DFT results

crystal & space group & case & functional & remark & result \\
\hline
Sc$_{3}$OsC$_{4}$ (scandium osmium carbide) & C2/m & structure optimized with r2SCAN, axes chosen so that a > c > b & HSE06 & - & product ρλ of resistivity and mean free path (constant mean free path, from the conductivity's mean over directions) 27.7 ×10⁻¹⁶ Ω m² \\
BaIrIn2 & Cmcm & r2SCAN structure, axes a < c < b & HSE06 & - & product ρλ of resistivity and mean free path (constant mean free path, along a) 16.1 ×10⁻¹⁶ Ω m²; product ρλ of resistivity and mean free path (constant mean free path, along b) 34.8 ×10⁻¹⁶ Ω m²; product ρλ of resistivity and mean free path (constant mean free path, along c) 18.4 ×10⁻¹⁶ Ω m²; product ρλ of resistivity and mean free path (constant mean free path, from the conductivity's mean over directions) 20.7 ×10⁻¹⁶ Ω m² \\
YNiGe$_{3}$ (yttrium nickel germanide) & Cmmm & r2SCAN-optimized geometry with lattice parameters a < c < b & PBEsol & - & product ρλ of resistivity and mean free path (constant mean free path, along a) 15.6 ×10⁻¹⁶ Ω m²; product ρλ of resistivity and mean free path (constant mean free path, along b) 50.5 ×10⁻¹⁶ Ω m²; product ρλ of resistivity and mean free path (constant mean free path, along c) 16.3 ×10⁻¹⁶ Ω m²; product ρλ of resistivity and mean free path (constant mean free path, from the conductivity's mean over directions) 20.6 ×10⁻¹⁶ Ω m² \\
Nb$_{7}$Ru$_{6}$B$_{8}$ (niobium ruthenium boride) & P6/m & geometry optimized at the r²SCAN level & LAK & - & product ρλ of resistivity and mean free path (constant mean free path, along a) 41.9 ×10⁻¹⁶ Ω m²; product ρλ of resistivity and mean free path (constant mean free path, along c) 12.7 ×10⁻¹⁶ Ω m²; product ρλ of resistivity and mean free path (constant mean free path, from the conductivity's mean over directions) 23.8 ×10⁻¹⁶ Ω m² \\
Ti$_{6}$O (titanium oxide) & P-31m & geometry optimized at the r²SCAN level & r2SCAN & - & product ρλ of resistivity and mean free path (constant mean free path, along a) 25.3 ×10⁻¹⁶ Ω m²; product ρλ of resistivity and mean free path (constant mean free path, along c) 12.4 ×10⁻¹⁶ Ω m²; product ρλ of resistivity and mean free path (constant mean free path, from the conductivity's mean over directions) 18.8 ×10⁻¹⁶ Ω m² \\
half-Heusler MgNiSb & F-43m & - & HSE06 & not checked against measurements & product ρλ of resistivity and mean free path (constant mean free path) 10.4 ×10⁻¹⁶ Ω m² \\
Pt2ZrIn & Fm-3m & r2SCAN structure & PBEsol & the lattice has imaginary phonons at 295 K in one or more functionals & product ρλ of resistivity and mean free path (constant mean free path) 10.0 ×10⁻¹⁶ Ω m² \\
Nb5Ge3B & P63/mcm & r2SCAN structure & r2SCAN + spin-orbit coupling & - & product ρλ of resistivity and mean free path (constant mean free path, along a) 18.6 ×10⁻¹⁶ Ω m²; product ρλ of resistivity and mean free path (constant mean free path, along c) 13.9 ×10⁻¹⁶ Ω m²; product ρλ of resistivity and mean free path (constant mean free path, from the conductivity's mean over directions) 16.7 ×10⁻¹⁶ Ω m² \\
intermetallic TaCr$_{2}$ & P6$_{3}$/mmc & geometry optimized at the r²SCAN level & r2SCAN & - & product ρλ of resistivity and mean free path (constant mean free path, along a) 15.5 ×10⁻¹⁶ Ω m²; product ρλ of resistivity and mean free path (constant mean free path, along c) 10.5 ×10⁻¹⁶ Ω m²; product ρλ of resistivity and mean free path (constant mean free path, from the conductivity's mean over directions) 13.3 ×10⁻¹⁶ Ω m² \\
AuTe2I & Pmma & structure optimized with r2SCAN, axes chosen so that a > c > b & LAK & without dispersion, so weakly bound layers or chains may lie too far apart; its Fermi surface is small, so slight doping could change this greatly & product ρλ of resistivity and mean free path (constant mean free path, along a) 742 ×10⁻¹⁶ Ω m²; product ρλ of resistivity and mean free path (constant mean free path, along b) 180 ×10⁻¹⁶ Ω m²; product ρλ of resistivity and mean free path (constant mean free path, along c) 327 ×10⁻¹⁶ Ω m²; product ρλ of resistivity and mean free path (constant mean free path, from the conductivity's mean over directions) 301 ×10⁻¹⁶ Ω m² \\
intermetallic CaPd$_{2}$Al$_{3}$ & P6/mmm & geometry optimized at the r²SCAN level & PBEsol & - & product ρλ of resistivity and mean free path (constant mean free path, along a) 21.0 ×10⁻¹⁶ Ω m²; product ρλ of resistivity and mean free path (constant mean free path, along c) 12.5 ×10⁻¹⁶ Ω m²; product ρλ of resistivity and mean free path (constant mean free path, from the conductivity's mean over directions) 17.1 ×10⁻¹⁶ Ω m² \\
AgMo6Te6 & C2/m & r2SCAN structure, axes b < c < a & r2SCAN + spin-orbit coupling & without dispersion, so weakly bound layers or chains may lie too far apart & product ρλ of resistivity and mean free path (constant mean free path, from the conductivity's mean over directions) 70.7 ×10⁻¹⁶ Ω m² \\
L10 MgIn & - & - & HSE06 & not checked against measurements & product ρλ of resistivity and mean free path (constant mean free path, along a) 7.61 ×10⁻¹⁶ Ω m²; product ρλ of resistivity and mean free path (constant mean free path, along c) 8.68 ×10⁻¹⁶ Ω m²; product ρλ of resistivity and mean free path (constant mean free path, averaged over directions) 7.94 ×10⁻¹⁶ Ω m² \\
TaPd2 & Immm & - & PBEsol & not checked against measurements & product ρλ of resistivity and mean free path (constant mean free path, along a) 6.67 ×10⁻¹⁶ Ω m²; product ρλ of resistivity and mean free path (constant mean free path, along b) 7.95 ×10⁻¹⁶ Ω m²; product ρλ of resistivity and mean free path (constant mean free path, along c) 19.1 ×10⁻¹⁶ Ω m²; product ρλ of resistivity and mean free path (constant mean free path, averaged over directions) 9.15 ×10⁻¹⁶ Ω m² \\
Ni8Bi8SI & P4 & r2SCAN structure & PBEsol & - & product ρλ of resistivity and mean free path (constant mean free path, along a) 67.2 ×10⁻¹⁶ Ω m²; product ρλ of resistivity and mean free path (constant mean free path, along c) 13.0 ×10⁻¹⁶ Ω m²; product ρλ of resistivity and mean free path (constant mean free path, from the conductivity's mean over directions) 28.1 ×10⁻¹⁶ Ω m² \\
ZrAuGa & P-6m2 & r2SCAN structure & PBEsol & - & product ρλ of resistivity and mean free path (constant mean free path, along a) 36.6 ×10⁻¹⁶ Ω m²; product ρλ of resistivity and mean free path (constant mean free path, along c) 32.1 ×10⁻¹⁶ Ω m²; product ρλ of resistivity and mean free path (constant mean free path, from the conductivity's mean over directions) 35.0 ×10⁻¹⁶ Ω m² \\